First-principles data

r2SCAN gives a-Ta₁₈Al₁₀.₉Hf₃.₂O₆₇.₈ (remark: a learned potential made the glass) a static relative permittivity εr of 13.9.